DFT results

crystal; space group; functional; result
Ga2Zr5C3; R-3m; r2SCAN; "ε_1 at 633 nm 3.8; optical dielectric constant (imaginary part, 633 nm) 19"
Rh2Ru2Ni; C2/c; r2SCAN; mean atomic volume 13 Å^3/atom
SrRbSb; Pnma; r2SCAN+rVV10; "rubidium 4p occupation number per atom 6.0; DOS-weighted average of E − E_VBM over occupied Rb 4p states -11.59 eV; antimony 5s occupation number per atom 1.8; DOS-weighted average of E − E_VBM over occupied Sb 5s states -7.36 eV; antimony 5p occupation number per atom 4.9; DOS-weighted average of E − E_VBM over occupied Sb 5p states -0.47 eV"
C15H11NO4S; P-1; r2SCAN+rVV10; mean atomic volume 10 Å^3/atom
Pt2Rh9Cr; P4/mmm; r2SCAN; "mean Cr Bader volume 9.6 Å^3; mean Rh Bader volume 14.0 Å^3; mean Pt Bader volume 15.7 Å^3"
Sr2Pd4AuSn3; P-4m2; r2SCAN; mean atomic volume 23 Å^3/atom
In2Ca5As6; Pbam; r2SCAN+rVV10; mean atomic volume 25 Å^3/atom
ZrPuCuS4; Imma; r2SCAN; "plasma frequency 0.73 eV; root mean square (RMS) electron velocity on the Fermi surface 1.51 ×10⁵ m/s; product of resistivity and mean free path 200 ×10⁻¹⁶ Ω m²; minimum plasma frequency 0.67 eV; maximum plasma energy ħω_p 0.81 eV; resistivity scaling figure of merit ρλ for the best axis 176 ×10⁻¹⁶ Ω m²"